Computed values

Crystal, Symmetry, Theory, Result
NaCl-type BaPo, -, r2SCAN+rVV10, zinc-blende relative energy ΔEZB 389 meV atom⁻¹
tetragonal ordered BeTe₀.₅Se₀.₅, "P-4m2, tetragonal", r2SCAN+rVV10, magnetic moment per atom 0.00 μB per atom